Simulation summary

β-Si$_3$N$_4$, $\mathrm{Sc_{Si}}$ by hybrid DFT (HSE06) (remark: less sure for a partly filled d or f shell; a charge may not be stable; the carriers may be the host's own; the host's gap may be too narrow; not checked against measurements) => (1−/3−) CTL above the VBM 5.72 eV, (1−/3−) CTL below the CBM 0.05 eV
P42/nmc-phase Hf$_{0.5}$Zr$_{0.5}$O$_2$ whose cation sites are 9.38% Mg and whose O sites are 4.69% vacant, the vacancies compensating the dopant, 0 GPa, Zr$_{15}$Hf$_{14}$Mg$_3$O$_{61}$ quasirandom supercell, single configuration by r²SCAN+rVV10 => unit-cell volume per cation site 32.72 Å^3
monoclinic HfO$_2$ in P2$_1$/c, no. 14, ($\mathrm{N_{O}}$–$\mathrm{N_{O}}$) defect complex, charge +2, spin 1, on the O site with 3 Hf at a mean 2.08 Å and the O site with 3 Hf at a mean 2.08 Å, about C1 symmetry, nucleus: Hf with 6 O at 2.06 to 2.22 Å and 1 N at 2.26 Å, 2.26 Å from the atom with the most spin by PBEsol on HSE06 geometries => local spin population from Voronoi analysis 0.038 electrons
regular Si-O bond near the interface of monoclinic HfO2(001) on amorphous SiO2, 0.6 Å into the amorphous SiO2 from interface 1, total charge 0, reaction: Si-O + H2O → Si-OH + H-O by HISS + transition-state theory with a kT/h prefactor (remark: one path at one site in one model; the bonds that change differ from those named; not checked against measurements) => lg(k$_f$/s⁻¹), ZPE-corrected, at 125 °C -7.0, lg(k$_f$/s⁻¹), ZPE-corrected, at 400 °C 1.4, log10 of the backward rate constant in s⁻¹, including ZPE correction, at 125 °C -5.7, log10 of the backward rate constant in s⁻¹, including ZPE correction, at 400 °C 2.1